Simulation summary

revPBE+D3(BJ) predicts that SrGa2As2 [P21/c] has a m$_h$* (harmonic average over directions) of 0.582 m₀.